Computed values

When sodium iodate [R3c] is calculated with DFT (r2SCAN), the hydrostatic piezoelectric coefficient is 16.8 pC/N, the least principal strain coefficient in a field along the polar axis is -3.8 pC/N, the largest piezoelectric shear coefficient is 24.3 pC/N and the largest coupling of a shear thickness vibration is 13.1 %.
We ran r2SCAN+rVV10 on Ba$_{3}$In$_{2}$I$_{8}$ [C2] and found that its change of the mean refractive index with pressure is 60.44 10⁻³ per GPa, its largest stress-optic coefficient is 42.38 per TPa, its largest acousto-optic figure of merit for longitudinal sound is 127.5 10⁻¹⁵ s³/kg and its largest Brillouin figure n⁷p²/ρv is 1464.9 10⁻⁹ m² s/kg.